DFT results

crystal; symmetry; functional; absorption of a small sphere in water (400 to 700 nm) [μm²/μm³]; absorption of a small sphere in water (700 to 1350 nm) [μm²/μm³]
manganese monoboride; I41/amd; r²SCAN; 15; 4.3
Sr2CaIn2Bi4; C2/m; r²SCAN+rVV10; 10; 6.1